First-principles data

Sc2Co3Al in P6_3/mmc, no. 194 by r2SCAN meta-GGA => mean atoms-in-molecules (AIM) charge on Sc 1.47 e, mean atoms-in-molecules (AIM) charge on Co -1.18 e, mean atoms-in-molecules (AIM) charge on Al 0.60 e
YCu3Co4O12 in Im-3, no. 204 by r²SCAN+U => EFG asymmetry (Co) 0.00, abs(CQ) for Co 26.3 MHz, highest ν_NQR(Co) 5.64 MHz, oxygen electric field gradient (Vzz) -13.4 ×10²¹ V/m², EFG asymmetry (O) 0.09, abs(CQ) for O 8.28 MHz
ScGeSe in P4/nmm, no. 129 by r2SCAN meta-GGA (remark: metallic, and in good metals electrons carry most of the heat) => κel at 300 K from the Wiedemann–Franz relation 30 W/(m K), B/G 1.70, longitudinal sound velocity 5.20 km s⁻¹, speed of sound (transverse waves) 2.98 km s⁻¹, mean sound speed 3.31 km s⁻¹, ΘD 366 K, minimum lattice thermal conductivity 0.85 W/(m K)
Fr2Ag2TiSe4 in C222, no. 21 by r²SCAN+rVV10 shifted to the HSE06 gap => n (E ∥ a, λ = 589 nm) 2.57, refractive index along the b axis at 589 nm 2.49, refractive index nc at 589 nm 2.55